Calculated properties

thorium nitride chloride (ThNCl) [P4/nmm]; HSE06; volume per atom: 19.4 Å³ per atom